DFT results

compound  symmetry  functional  average volume per atom [A^3/atom]
HfNbTi$_2$O$_8$  Cmm2  PBEsol  11.2